Calculated properties

## trigonal Ti₆O(10-10)/orthorhombic CrSBr(001) interface
r2SCAN+rVV10 results
remark: this method failed a lab check: work of separation
interface separation energy: 1.19 J/m^2

## Fe(110) on Sb₂O₃(100) (valentinite structure)
r2SCAN+rVV10 results
remark: this method failed a lab check: a work of adhesion's change between two substrates
work of interfacial separation per unit area: 0.950 J/m^2
W_ad (capped at 2γ_metal): 0.949 J/m^2
Young contact angle θ_Y: 132 °

## P63/mmc Dy(10-10) on P21/c TaON(100)
r2SCAN+rVV10 results
remark: this method failed a lab check: work of separation
interface separation energy: 2.97 J/m^2

## rhombohedral KPrS₂(0001)/tetragonal TbVO₄(100) interface
r2SCAN+rVV10 results
interface separation energy: 0.274 J/m^2
shortest distance across the interface: 2.74 Å
dipole potential step across the interface: -2.20 eV

## monoclinic Al₂O₃(100)/tetragonal AgInSe₂(101) interface
r2SCAN+rVV10 results
interface separation energy: 0.275 J/m^2
shortest distance across the interface: 2.31 Å
dipole potential step across the interface: -0.419 eV

## cubic Ti₃AlN(100)/tetragonal Pt₂Si(112) interface
r2SCAN+rVV10 results
interface separation energy: 3.55 J/m^2
shortest distance across the interface: 2.43 Å
ΔΦ (Ti₃AlN relative to Pt₂Si): -1.20 eV

## cubic Ti₃InN(100)/cubic GaSb(110) interface
r2SCAN+rVV10 results
remark: this method failed a lab check: work of separation
interface separation energy: 1.92 J/m^2

## cubic Cu(111)/tetragonal BaZrN₂(001) interface, lattice match 2
r2SCAN+rVV10 results
remark: this method failed a lab check: work of separation
interface separation energy: 0.868 J/m^2

## hexagonal TaB₂(10-11)/orthorhombic RuAl₂(111) interface
r2SCAN+rVV10 results
remark: this method failed a lab check: work of separation
interface separation energy: 2.53 J/m^2

## Ga(010) on TaN-ended TaN(11−21) (ε-TaN structure)
r2SCAN+rVV10 results
work of interfacial separation per unit area: 2.33 J/m^2
W_ad (capped at 2γ_metal): 2.33 J/m^2
equilibrium interfacial distance d_0: 1.85 Å

## P63/mmc MnAs(10-10) on P-4m2 AlInP2(001) [zincblende (100)]
r2SCAN+rVV10 results
remark: this method failed a lab check: work of separation
interface separation energy: 0.828 J/m^2

## cubic CdS(110)/cubic Lu₂O₃(110) interface
r2SCAN+rVV10 results
interface separation energy: 0.781 J/m^2
shortest distance across the interface: 2.22 Å
dipole potential step across the interface: 1.65 eV

## cubic Pt(111)/orthorhombic WP₂(010) interface, lattice match 2
r2SCAN+rVV10 results
interface separation energy: 2.93 J/m^2
shortest distance across the interface: 2.21 Å
ΔΦ (Pt relative to WP₂): 0.727 eV

## cubic Li(111)/tetragonal Zr₂Si(101) interface, lattice match 4
r2SCAN+rVV10 results
interface separation energy: 1.85 J/m^2
shortest distance across the interface: 2.51 Å
ΔΦ (Li relative to Zr₂Si): -0.453 eV

## monoclinic InNbO₄(110)/cubic LaAlO₃(110) interface
r2SCAN+rVV10 results
interface separation energy: 2.18 J/m^2
shortest distance across the interface: 1.90 Å
dipole potential step across the interface: -0.0197 eV

## cubic Nb(100)/tetragonal MgTa₂O₆(100) interface
r2SCAN+rVV10 results
remark: this method failed a lab check: work of separation
interface separation energy: 1.96 J/m^2